Simulation summary

| Crystal | Space group | Case | Method | Remark | Result |
|---|---|---|---|---|---|
| gaseous BF3(SMe2) | - | name: (dimethyl sulfide)trifluoroboron | ωB97X-D3(BJ) | - | Hirshfeld charge on the B atom 0.23 e; Hirshfeld charge on each F atom -0.20 e; Hirshfeld charge on the dimethyl sulfide ligand 0.37 e |
| bare Cu(111) vs. methylated a-SiO₂ as a SiOCH model (2.8 nm⁻² Si-CH₃, 1.4 nm⁻² OH) | - | initial uptake of tricarbonyl(2,3-dimethylbutadiene)ruthenium after the inhibitor butanethiol (100 Pa; a full layer wherever it stays), precursor pressure at the surface 10 Pa | transition-state theory on rev-vdW-DF2//r²SCAN+rVV10 (no better than guessing on published processes) | this method missed its lab check on sticking probabilities; first steps on ideal surfaces, not a film's selectivity; one patch of a glass that a learned potential made; the limits are for a further step that takes 1 s or no time; the slab may have a lower form; this approach missed its lab check on selectivity; uptake on Cu(111) is rough; uptake on SiOCH may be too low | lower limit of log10 of the uptake rate on Cu(111) over that on SiOCH (250 °C) -38.0; upper limit of log10 of the uptake rate on Cu(111) over that on SiOCH (250 °C) -35.5 |
| gas-phase dissociative electron attachment e⁻ + MoOCl(NEtMe) → MoCl(NEtMe) + O⁻ | - | - | r²SCAN-D4//ωB97X-D3(BJ) | not checked against measurements; a ground state's spin is unsure | thermochemical threshold energy at 0 K 5.17 eV |
| bare Mo(110) surface | - | reaction Ru(EtCp)2 → Ru(EtCp)* + EtCp* (Ru(EtCp)2 = bis(ethylcyclopentadienyl)ruthenium) at a full inhibitor layer of 3-hexyne (bound by hexyne → C6H9* + ½ H2; 3.3 per nm²), less one molecule per cell,, 1.54 nm² supercell | optB88-vdW//r²SCAN+rVV10 | not checked against measurements; a spectator ligand has slipped on or left its metal; the inhibitors move aside, over an unknown barrier | reaction energy (from the separated reactants to the adsorbed products) 0.67 eV |
| amorphous Si₃N₄ with 4.3 NH₂ and 4.3 NH per 100 Å² of surface | - | reaction C3H7Cl2Si* + H2 → C3H8Cl2Si + H* at a full inhibitor layer of trichloro(propyl)silane (bound by Si(nPr)Cl3 + H* → SiC3H7Cl2* + HCl; 2.6 per nm²), at a gas pressure of 10 Pa, in a 1.16 nm² simulation cell | transition-state theory on rev-vdW-DF2//r²SCAN+rVV10 | r2SCAN+rVV10 missed its lab check on layers' densities and losses; a higher saddle may lie on the way; its edge-sharing tetrahedra may be unusually reactive; one patch of a glass that a learned potential made; the slab has a lower form | Arrhenius activation energy of the reaction from the adsorbed state (250 °C) 1.97 eV; log10 of the rate constant of the reaction from the adsorbed state in s⁻¹ (250 °C) -9.0; log10 of the reverse rate constant in s⁻¹ (250 °C) -0.3; log10 of the reaction probability per collision (250 °C) -22.0 |
| gaseous TiF3(OH) | - | name: trifluoro(hydroxo)titanium | ωB97M-V//ωB97X-D3(BJ) | - | Ti 3d share of the extra electron's orbital in the relaxed anion 74 %; F 2p share of the extra electron's orbital in the relaxed anion 10 %; share of the extra electron's orbital in the relaxed anion that lies outside the free atoms' occupied shells 10 %; root-mean-square radius of the extra electron's orbital in the relaxed anion 1.1 Å |
| germanium (Ge) | Fd3̄m | N on Ge's site at the extrinsic stacking fault on (111), defect charge 0, associated charge carrier included, high-doping limit | r²SCAN (VASP) | - | relaxation volume (far from the fault) -21.7 Å³ |
| amorphous InGaZnO₄ with a low mass density of 5.53 g cm⁻³ | - | In atom (bonded to 5 O; 3.77 Å from the defect) at interstitial H (charge -1; as a hydroxyl; nearest metals Ga at 2.4 Å, In at 2.6 Å, In at 2.8 Å, Ga at 2.8 Å and In at 2.8 Å) | DFT-r2SCAN | not checked against measurements; a learned potential made the glass; the structure isn't a minimum in HSE06; metals trap two of the electrons, and in HSE06 such forms are almost never as stable as charge +1; includes a lasting rearrangement of the glass; without the cell's charged background, about 0.2 eV higher per unit of positive charge; with the core hole its sign may differ | initial-state In 1s binding-energy shift (relative to its element's mean in the defect-free film) -0.33 eV; initial-state In 1s binding-energy shift (relative to the same atom without the defect) -0.25 eV |